Calculated properties

Formula, Symmetry, System, Method, Remark, Result
hexagonal diamond Sn, -, -, DFT (PBE), doubtful, density of states N(E) averaged over approximately EF ± 0.2 eV 0.044 states/eV per atom
GaB₃N₂Sb₂, R3m, -, r2SCAN+rVV10, -, density of states N(E) averaged over approximately EF ± 0.2 eV 0.124 states/eV per atom
A-type Pr₂O₃, -, -1.5% uniaxial strain along [1-100], DFT (PBE), -, density of states N(E) averaged over approximately EF ± 0.2 eV 1.855 states/eV per atom; spin polarisation near the Fermi level 100 %; maximum local spin moment 1.845 μ_B; total energy per atom referenced to zero strain 1.007 meV/atom; uniaxial stress σ (positive in tension) -1.404 GPa
Ru₃Ir intermetallic, Pmm2, "+1.5% biaxial strain in the (010) plane, other dimensions held", DFT (PBEsol), -, density of states N(E) averaged over approximately EF ± 0.2 eV 0.818 states/eV per atom; avg. Fermi velocity vF 5.740 10⁵ m/s; total energy per atom referenced to zero strain 15.40 meV/atom; mean in-plane stress (negative in compression) 11.81 GPa
hexagonal ReB2, P63/mmc, -, PW91, -, density of states N(E) averaged over approximately EF ± 0.2 eV 0.217 states/eV per atom
Ge₂Al₂Te₅, P3̄m1, +1.2% biaxial strain in the (0001) plane, rev-vdW-DF2, doubtful, density of states N(E) averaged over approximately EF ± 0.2 eV 0.106 states/eV per atom
YGa₃ intermetallic, Pm3̄m, -, r2SCAN meta-GGA, -, density of states N(E) averaged over approximately EF ± 0.2 eV 0.413 states/eV per atom; polycrystalline shear modulus in the Voigt-Reuss-Hill approximation 42.51 GPa; Hill Young's modulus EH 107.4 GPa; C11 136.0 GPa; C12 45.20 GPa; C44 40.69 GPa
FePtNi intermetallic, Imm2, -, LAK, -, density of states N(E) averaged over approximately EF ± 0.2 eV 0.572 states/eV per atom; avg. Fermi velocity vF 4.446 10⁵ m/s; spin polarisation near the Fermi level -53.57 %; maximum local spin moment 3.294 μ_B
tantalum germanide TaGe, F4̄3m, -, DFT (PBEsol), -, density of states N(E) averaged over approximately EF ± 0.2 eV 0.805 states/eV per atom; avg. Fermi velocity vF 3.914 10⁵ m/s
Ni₂GeSi, Pmc2₁, -1.5% uniaxial strain along [010], DFT-LDA, -, density of states N(E) averaged over approximately EF ± 0.2 eV 0.259 states/eV per atom
iridium cobalt nickel silicide IrCoNiSi₆, I4mm, -, PW91, -, density of states N(E) averaged over approximately EF ± 0.2 eV 0.281 states/eV per atom
Ti₂Mo₂CN, I4̄m2, at 12 GPa, RPBE, -, density of states N(E) averaged over approximately EF ± 0.2 eV 0.784 states/eV per atom